* Si7C in Pmm2, +2.4% uniaxial strain along [010], other dimensions held: PET-MAD-S 1.6 (machine-learned potential) strain energy per atom 6.154 meV per atom, uniaxial normal stress (compression negative) 4.791 GPa
* MgTiIrGa in F-43m, -1% uniaxial strain along [111]: r²SCAN strain energy per atom 1.488 meV per atom, uniaxial normal stress (compression negative) -3.008 GPa
* LaNiAl4Ge2 in R-3m, +2% biaxial strain in the (0001) plane: MACE-MPA-0 (machine-learned potential) strain energy per atom 6.141 meV per atom, average of the two in-plane principal stresses (tension taken as positive) 2.455 GPa
* strontium aluminum oxide SrAl2O4 in C2, (010) in-plane biaxial strain of -1.5%: PBEsol strain energy per atom 2.667 meV per atom, average of the two in-plane principal stresses (tension taken as positive) -2.103 GPa